We ran GGA-PBE on Si2CGe (Pmn2_1) and found that its density of states within about 0.4 eV of the Fermi energy is 0.045 states/eV per atom, its GH is 84.19 GPa and its E_VRH is 201.3 GPa.

We ran GGA-PBEsol on In substituting for Ta in TaSiC2 (P63mc) (1 in 8) and found that its density of states within about 0.4 eV of the Fermi energy is 0.330 states/eV per atom.

When neutral Ta on the W site in TaWTe4 (P-6m2) (calculated in a cell of 24 atoms) is calculated with GGA-PBE (remark: doubtful), the density of states within about 0.4 eV of the Fermi energy is 0.581 states/eV per atom.

When neutral Se on the Ta site (6-fold site) in Ta2NbSe2Te4 (Cm) (calculated in a cell of 27 atoms) is calculated with PBE+D3(BJ), the density of states within about 0.4 eV of the Fermi energy is 0.414 states/eV per atom.

When a Ga substitutional on Al (9-fold site) in NiAl3 (nickel trialuminide) (Pnma) (Ga doping level: 8.33%) is calculated with RPBE+SOC, the density of states within about 0.4 eV of the Fermi energy is 0.284 states/eV per atom.

When a neutral vanadium vacancy in MoVS2Se2 (P-6m2) (calculated in a cell of 24 atoms) is calculated with rev-vdW-DF2, the density of states within about 0.4 eV of the Fermi energy is 0.270 states/eV per atom, the net spin magnetic moment per cell is 0.000 μ_B and the largest on-site spin moment is 0.000 μ_B.

We ran GGA-PBE on Sn3PtS3Se3Te2 (Pm) and found that its density of states within about 0.4 eV of the Fermi energy is 0.177 states/eV per atom.

When W3Al (Immm) is calculated with r2SCAN+rVV10, the density of states within about 0.4 eV of the Fermi energy is 0.575 states/eV per atom.

We ran r²SCAN on a Sn substitutional on Si (next to 4 Co) in Co2NiSi6 (C2/m) (1 in every 24 substituted) and found that its density of states within about 0.4 eV of the Fermi energy is 0.220 states/eV per atom.

We ran GGA-PBEsol on neutral Li on the Ga site in Li2AuGa (F-43m) (calculated in a cell of 32 atoms) and found that its density of states within about 0.4 eV of the Fermi energy is 0.295 states/eV per atom.

When ordered LaNi2Si1.5Ge0.5 (Amm2) is calculated with GGA-PBE, the density of states within about 0.4 eV of the Fermi energy is 0.732 states/eV per atom and the ΔE_mix vs. I4/mmm LaNi2Ge2 and I4/mmm LaNi2Si2 is -1.627 meV/atom.

We ran GGA-PBE on neutral Pt on the Si site (site 4 of 4) in ZrPt3Si4 (Pm) (calculated in a cell of 32 atoms) and found that its density of states within about 0.4 eV of the Fermi energy is 0.436 states/eV per atom.